compound & case & method & remark & lower bound of log10 of the CoSi$_{2}$(111)-to-SiO$_{2}$ uptake-rate ratio at 150 °C & lower bound of log10 of the CoSi$_{2}$(111)-to-SiO$_{2}$ uptake-rate ratio at 250 °C & lower bound of log10 of the CoSi$_{2}$(111)-to-SiO$_{2}$ uptake-rate ratio at 350 °C & log10(r_CoSi$_{2}$(111)/r_SiO$_{2}$) upper bound (150 °C) & log10(r_CoSi$_{2}$(111)/r_SiO$_{2}$) upper bound (250 °C) & log10(r_CoSi$_{2}$(111)/r_SiO$_{2}$) upper bound (350 °C) \\
\hline
bare CoSi2(111), ending in a Si-Co-Si trilayer versus amorphous SiO2 with 4.1 OH per nm² & initial uptake of RuO4 with no inhibitor, at 10 Pa precursor & transition-state theory on r²SCAN+rVV10 (no better than guessing on published processes) & this method missed its lab check on sticking probabilities; first steps on ideal surfaces, not a film's selectivity; one patch of a glass that a learned potential made; the limits are for a further step that takes 1 s or no time; the slab has a lower form; this approach missed its lab check on selectivity; uptake on CoSi2(111) may be too high & 11.3 & 10.0 & 9.1 & 23.4 & 22.0 & 21.1 \\